Calculated properties

Formula & Symmetry & System & Method & Mean isomer shift δ with respect to CaSnO$_{3}$ or SnO$_{2}$ [mm/s] \\
\hline
KNaSn2I6 & R3 & 119Sn Mössbauer spectrum & r2SCAN+rVV10 & 3.95 \\
La$_{3}$Mg$_{4}$Sn$_{4}$ & Immm, orthorhombic & recoil-free γ-ray resonance absorption by tin-119 & r2SCAN meta-GGA & 1.84 \\
Sr2Ag3Sn6 & P-62m & 119Sn Mössbauer spectrum & r2SCAN meta-GGA & 2.31 \\
Sn$_{3}$AsTeS & P2$_{1}$/m, monoclinic & recoil-free γ-ray resonance absorption by tin-119 & r2SCAN+rVV10 & 3.07 \\
Ba$_{2}$Sn$_{3}$S$_{8}$ & C2/m, monoclinic & recoil-free γ-ray resonance absorption by tin-119 & r2SCAN+rVV10 & 1.08 \\
Mg$_{3}$Sn$_{5}$ & Cmmm, orthorhombic & recoil-free γ-ray resonance absorption by tin-119 & r2SCAN meta-GGA & 2.56 \\
Ca$_{2}$RuSn$_{2}$ & C2/m, monoclinic & recoil-free γ-ray resonance absorption by tin-119 & r2SCAN meta-GGA & 1.87 \\
Ni$_{3}$Sn$_{4}$ & R$\bar{3}$m, rhombohedral & recoil-free γ-ray resonance absorption by tin-119 & r2SCAN meta-GGA & 1.90 \\